Computed values

When MoWO6 (P4mm) is calculated with DFT (r2SCAN) (remark: doubtful: the cell and its end members may not have kept one structure), the energy of mixing from WO3 and MoO3 in the P4/nmm structure is 2.945 meV/atom.